Simulation summary

4H-carborundum (space group P6<sub>3</sub>mc), Pt on the Si site, 4H polytype, charge +2, on the Si site with 4 C at 1.89 to 1.90 Å, atom: C with 3 Si at 1.91 to 1.92 Å and 1 Pt at 2.00 Å, 2.0 Å from the defect by HSE06 ΔSCF on r2SCAN geometries (remark: such values missed their lab check) => core-level C 1s binding-energy shift (relative to the same site in the perfect crystal) 1.93 eV, core-level C 1s binding-energy shift (relative to the mean over C's sites in the perfect crystal) 1.95 eV
hydroxylated β-Ga<sub>2</sub>O<sub>3</sub>(010) (5.8 terminal OH/nm², 5.8 bridging OH/nm²), C atom (in C2H6GaO; bonded to 3 H and Ga) of the adsorbed product of the step O-GaMe2* + N2O → O-GaMe(OMe)* + N2 (earlier: GaMe3 binds at O-H and loses Me as CH4), coverage 0.73 × 10¹⁴ cm⁻² by PBEsol ΔSCF on r2SCAN+rVV10 geometries (remark: not checked against measurements; the product may have lower forms) => core-level C 1s binding-energy shift (relative to C bonded to 3 H and Ga in gaseous GaMe3) 0.01 eV
α-cristobalite SiO<sub>2</sub>(101) slab with single (Q3) silanols at a coverage of 4.9 nm⁻², C atom (in C2H7GaN; bonded to 3 H and C) of the adsorbed product of the step O-GaEt2* + NH3 → O-GaEt(NH2)* + C2H6 (earlier: GaEt3 binds at O-H and loses Et as C2H6), coverage 0.61 × 10¹⁴ cm⁻² by PBEsol ΔSCF on r2SCAN+rVV10 geometries (remark: not checked against measurements; the product may have lower forms) => core-level C 1s binding-energy shift (relative to C bonded to 3 H and C in gaseous GaEt3) -0.04 eV
clean Ag(111) surface, C atom (in CH3; bonded to 3 H, and to Ag of the surface) of the adsorbed product of the step AlMe3 → AlMe2* + Me*, coverage 0.87 × 10¹⁴ cm⁻² by r2SCAN ΔSCF on r2SCAN+rVV10 geometries (remark: not checked against measurements; the product may have lower forms) => core-level C 1s binding-energy shift (relative to C bonded to 3 H and Al in gaseous AlMe3, after adding the adsorbate-free surface's work function) -2.44 eV, initial-state part of the C 1s shift (relative to C bonded to 3 H and Al in gaseous AlMe3, after adding the adsorbate-free surface's work function) 1.02 eV, final-state (screening) part of the C 1s shift (relative to C bonded to 3 H and Al in gaseous AlMe3, after adding the adsorbate-free surface's work function) -3.46 eV
amorphous HfO2 with 6.7 OH per nm², C atom (in C6H19AlN3; bonded to 3 H and N; one of 6 alike) of reacted Al(NMe2)3 (turned into C6H19AlN3 (with H from the slab, on Hf and O)), coverage 0.84 per nm² by HSE06 ΔSCF on r2SCAN+rVV10 geometries (remark: not checked against measurements; one small patch, and a learned potential made the glass; other products may be lower) => core-level C 1s binding-energy shift (relative to C bonded to 3 H and N in gaseous Al(NMe2)3) -0.06 eV
bare Cu(111), C atom (bonded to 3 C) of intact adsorbed (1,3-cyclohexadiene)(methylcyclopentadienyl)iridium, coverage 0.67 per nm² by RPBE ΔSCF on r2SCAN+rVV10 geometries (remark: not checked against measurements; partly dissociated, with a bond stretched by over 18%) => core-level C 1s binding-energy shift (relative to C bonded to 3 C and Ir in gaseous Ir(MeCp)(chd), after adding the adsorbate-free surface's work function) -1.66 eV
hydroxylated α-Al2O3(0001), with 15.3 bridging OH per nm², C atom (in C6H14AlO2; bonded to 3 H and C; one of 4 alike) of the adsorbed product of the step O-H* + Al(OiPr)3 → O-Al(OiPr)2* + iPrOH, coverage 0.73 per nm² by r2SCAN ΔSCF on r2SCAN+rVV10 geometries (remark: not checked against measurements; the product may have lower forms) => core-level C 1s binding-energy shift (relative to C bonded to 3 H and C in gaseous Al(OiPr)3) -1.47 eV, initial-state part of the C 1s shift (relative to C bonded to 3 H and C in gaseous Al(OiPr)3) -0.63 eV, final-state (screening) part of the C 1s shift (relative to C bonded to 3 H and C in gaseous Al(OiPr)3) -0.84 eV
clean Ru(0001) surface, C atom (bonded to O and 2 C, and to Ru of the surface; one of 2 alike) of intact adsorbed 2,2,6,6-tetramethyl-3,5-heptanedione (enol), coverage 0.63 × 10¹⁴ cm⁻² by RPBE ΔSCF on r2SCAN+rVV10 geometries (remark: not checked against measurements) => core-level C 1s binding-energy shift (relative to C bonded to O and 2 C in gaseous Hthd, a mean over 2 such atoms, after adding the adsorbate-free surface's work function) -2.17 eV
bare InP(110), C atom (bonded to H and 2 O) of intact adsorbed HCOOH, coverage 0.68 per nm² by r2SCAN ΔSCF on r2SCAN+rVV10 geometries (remark: not checked against measurements; less sure, as electrons probably drifted into a level that the hole pulls down) => core-level C 1s binding-energy shift (relative to C bonded to H and 2 O in gaseous HCOOH) -2.18 eV, final-state (screening) part of the C 1s shift (relative to C bonded to H and 2 O in gaseous HCOOH) -3.37 eV
NH<sub>2</sub>/H-terminated AlN(10-10) (one NH<sub>2</sub> on each top-layer Al, one H on each top-layer N), C atom (bonded to 3 H and Al; C-Al 1.97 Å) of intact adsorbed AlMe2Cl, coverage 1.08 × 10¹⁴ cm⁻² by PBEsol ΔSCF on r2SCAN+rVV10 geometries (remark: not checked against measurements) => core-level C 1s binding-energy shift (relative to C bonded to 3 H and Al in gaseous AlMe2Cl) -2.36 eV
O-covered Mo(110) (0.50 ML, threefold sites, 2×1), C atom (bonded to 2 H and 2 C; one of 2 alike) of intact adsorbed BuNH2, coverage 0.89 × 10¹⁴ cm⁻² by PBEsol ΔSCF on r2SCAN+rVV10 geometries (remark: not checked against measurements; the hole is probably overscreened in this small cell) => core-level C 1s binding-energy shift (relative to C bonded to 2 H and 2 C in gaseous BuNH2, a mean over 2 such atoms, after adding the adsorbate-free surface's work function) -0.32 eV
(0001)-oriented β-Si<sub>3</sub>N<sub>4</sub> with surface concentrations of 6.0 × 10¹⁴ OH/cm² and 6.0 × 10¹⁴ NH/cm², C atom (bonded to 3 H and C; C-C 1.54 Å) of intact adsorbed AlEt3, coverage 0.67 × 10¹⁴ cm⁻² by PBEsol ΔSCF on r2SCAN+rVV10 geometries (remark: not checked against measurements; the surface is metastable, as it has a lower form) => core-level C 1s binding-energy shift (relative to C bonded to 3 H and C in gaseous AlEt3) -1.19 eV
chlorine-passivated Si(100)-2×1 surface with a single Cl on every dimer atom, C atom (in C4H11N; bonded to 3 C and N) of reacted tBuNH2 (bonded to the surface, from which Cl came loose), coverage 0.85 × 10¹⁴ cm⁻² by r2SCAN ΔSCF on r2SCAN+rVV10 geometries (remark: not checked against measurements; other products may be lower) => core-level C 1s binding-energy shift (relative to C bonded to N and 3 C in gaseous tBuNH2) 0.60 eV, initial-state part of the C 1s shift (relative to C bonded to N and 3 C in gaseous tBuNH2) 2.26 eV, final-state (screening) part of the C 1s shift (relative to C bonded to N and 3 C in gaseous tBuNH2) -1.66 eV
uncovered (100) face of Si<sub>0.5</sub>Ge<sub>0.5</sub>, reconstructed into asymmetric dimers with primitive (2×2) periodicity, C atom (in C2H5; bonded to 3 H and C) of reacted ZnEt2 (split into C2H5Zn (on Ge) and C2H5 (on Si)), coverage 0.82 × 10¹⁴ cm⁻² by HSE06 ΔSCF on r2SCAN+rVV10 geometries (remark: not checked against measurements; one random arrangement of the alloy; other products may be lower) => core-level C 1s binding-energy shift (relative to C bonded to 3 H and C in gaseous ZnEt2) -0.99 eV
hydroxylated monoclinic ZrO2(-111), with 4.5 bridging OH per nm², C atom (in C2H6NZr; bonded to 3 H and N; one of 2 alike) of the adsorbed product of the step O-H* + (O)2Zr(NMe2)2* → (O)3Zr(NMe2)* + HNMe2 (earlier: Zr(NMe2)4 binds at O-H and loses NMe2 as HNMe2, then the grafted group loses NMe2 as HNMe2 to another O-H), coverage 0.75 per nm² by PBEsol ΔSCF on r2SCAN+rVV10 geometries (remark: not checked against measurements; the product may have lower forms) => core-level C 1s binding-energy shift (relative to C bonded to 3 H and N in gaseous Zr(NMe2)4, a mean over 8 such atoms) -0.84 eV
hydroxylated ZnO(10-10) surface of wurtzite with 3.0 terminal OH, 3.0 bridging OH and 3.0 H<sub>2</sub>O molecules per nm², C atom (in C4H12NSi; bonded to 2 H, N and C; one of 2 alike) of the adsorbed product of the step O-H* + SiH2(NEt2)2 → O-SiH2(NEt2)* + HNEt2, coverage 0.75 × 10¹⁴ cm⁻² by r2SCAN ΔSCF on r2SCAN+rVV10 geometries (remark: not checked against measurements; the product may have lower forms) => core-level C 1s binding-energy shift (relative to C bonded to 2 H, N and C in gaseous SiH2(NEt2)2) -1.08 eV, initial-state part of the C 1s shift (relative to C bonded to 2 H, N and C in gaseous SiH2(NEt2)2) -0.11 eV, final-state (screening) part of the C 1s shift (relative to C bonded to 2 H, N and C in gaseous SiH2(NEt2)2) -0.97 eV
clean Ir(111) surface, C atom (bonded to 3 H and C; one of 4 alike) of intact adsorbed SiH2(NEt2)2, coverage 0.63 × 10¹⁴ cm⁻² by PBEsol ΔSCF on r2SCAN+rVV10 geometries (remark: not checked against measurements; at best metastable, as a reacted form is lower) => core-level C 1s binding-energy shift (relative to C bonded to 3 H and C in gaseous SiH2(NEt2)2, after adding the adsorbate-free surface's work function) -0.48 eV
hydroxylated bixbyite In<sub>2</sub>O<sub>3</sub>(111) surface with 3.4 bridging OH groups per nm², C atom (in CH3O; bonded to 3 H and O) of the adsorbed product of the step OH* + MeOH → OMe* + H2O, coverage 0.56 × 10¹⁴ cm⁻² by PBEsol ΔSCF on r2SCAN+rVV10 geometries (remark: not checked against measurements; the product may have lower forms) => core-level C 1s binding-energy shift (relative to C bonded to 3 H and O in gaseous MeOH) -2.15 eV
bare NiSi(010), in the setting Pnma, whose b is the shortest axis, C atom (bonded to 3 H and N; one of 4 alike) of intact adsorbed Hf(NEtMe)4, coverage 0.44 per nm² by r2SCAN ΔSCF on r2SCAN+rVV10 geometries (remark: not checked against measurements; the thin slab distorts; the surface is metastable, as it has a lower form; a charge-transfer final state, so the main line may lie higher) => core-level C 1s binding-energy shift (relative to C bonded to 3 H and N in gaseous Hf(NEtMe)4, a mean over 4 such atoms, after adding the adsorbate-free surface's work function) 0.29 eV, final-state (screening) part of the C 1s shift (relative to C bonded to 3 H and N in gaseous Hf(NEtMe)4, a mean over 4 such atoms, after adding the adsorbate-free surface's work function) -1.43 eV
clean Co(0001) surface, C atom (in C6H6N; bonded to H and 2 C, and to 2 Co of the surface) of the adsorbed product of the step aniline → NHPh* + H* (aniline dissociates at a bond to H), coverage 1.19 × 10¹⁴ cm⁻² by PBEsol ΔSCF on r2SCAN+rVV10 geometries (remark: not checked against measurements; the product may have lower forms) => core-level C 1s binding-energy shift (relative to C bonded to H and 2 C in gaseous aniline, C-C 1.39 to 1.40 Å, after adding the adsorbate-free surface's work function) -0.13 eV
bare TiN(100), C atom (bonded to H, 2 C and Hf; one of 10 alike) of intact adsorbed HfCp2Cl2, coverage 0.86 per nm² by RPBE ΔSCF on r2SCAN+rVV10 geometries (remark: not checked against measurements; the hole is probably overscreened in this small cell; a charge-transfer final state, so the main line may lie higher) => core-level C 1s binding-energy shift (relative to C bonded to H, 2 C and Hf in gaseous HfCp2Cl2, after adding the adsorbate-free surface's work function) -2.48 eV
clean W(110) surface, C atom (bonded to 3 H and C; one of 2 alike) of intact adsorbed SiMe3(NEt2), coverage 0.88 × 10¹⁴ cm⁻² by RPBE ΔSCF on r2SCAN+rVV10 geometries (remark: not checked against measurements; the hole is probably overscreened in this small cell; a charge-transfer final state, so the main line may lie higher) => core-level C 1s binding-energy shift (relative to C bonded to 3 H and C in gaseous SiMe3(NEt2), after adding the adsorbate-free surface's work function) -0.03 eV
clean MgO(100), C atom (bonded to 2 H, N and C; one of 4 alike) of intact adsorbed SiH2(NEt2)2, coverage 0.57 × 10¹⁴ cm⁻² by PBEsol ΔSCF on r2SCAN+rVV10 geometries (remark: not checked against measurements) => core-level C 1s binding-energy shift (relative to C bonded to 2 H, N and C in gaseous SiH2(NEt2)2) -1.23 eV
clean Rh(111) surface, C atom (in a molecule with no bond to the surface; bonded to 3 H and C; one of 3 alike) of intact adsorbed GaEt3, coverage 1.01 × 10¹⁴ cm⁻² by PBEsol ΔSCF on r2SCAN+rVV10 geometries (remark: not checked against measurements; at best metastable, as a reacted form is lower; a charge-transfer final state, so the main line may lie higher) => core-level C 1s binding-energy shift (relative to C bonded to 3 H and C in gaseous GaEt3, after adding the adsorbate-free surface's work function) -0.77 eV